First-principles data

With HSE06 ΔSCF on r²SCAN+rVV10 geometries, we obtain for a surface Hf atom (bonded to 6 O; 1.7 Å below the adsorbate-free surface's top heavy atom) beside reacted Sn(NMe2)4 (turned into C8H25N4Sn (with H from the slab, on Hf and N)) on aminated monoclinic HfO<sub>2</sub>(001) with 3.8 × 10¹⁴ cm⁻² bridging NH<sub>2</sub> and 3.8 × 10¹⁴ cm⁻² bridging OH (coverage = 0.95/nm2) (remark: its lab check passed, but had no case like this; the surface is metastable, as it has a lower form; other products may be lower; less sure for a transition metal in a compound) a Hf 4f7/2 binding energy shift relative to the substrate peak of -0.42 eV.